Calculated properties

When CH3C(O)NCH adsorbed on Ru(10-15) is calculated with rev-vdW-DF2, the d_C–O of the adsorbed species is 1.29 Å.
When the Ti(CH3CH(CH3)OH)(NH) surface species on the N/Ti-terminated (100) facet of TiN is calculated with rev-vdW-DF2, the d_C–O of the adsorbed species is 1.47 Å and the d_Ti–N of the adsorbed species is 1.81 Å.